DFT results

monoclinic Rb$_2$NaInI$_4$ [P2/m] by r2SCAN meta-GGA => a-axis lattice constant 8.665 Å, lattice constant b 4.985 Å, c 8.712 Å, mass per unit volume 3.813 g cm⁻³, mean nearest-neighbour distance 3.451 Å, cell angle beta (conventional cell) 109.2 deg
tetragonal ordered BaSe$_{0.75}$Te$_{0.25}$ [I4/mmm], -0.5% uniaxial strain along [110] by PBE0 => calculated minimum vertical band gap 3.299 eV
monoclinic ordered Al$_{0.25}$Ga$_{0.75}$Se [C2] by r2SCAN+D4 => conduction-band effective mass 0.25 m_e
tetragonal MgPtAl$_5$ [P4/mmm] by HISS (remark: doubtful: the k-mesh, or the interpolation on it, may be too coarse) => electronic DOS in a window of about ±0.2 eV centered on the Fermi energy 0.302 states/eV per atom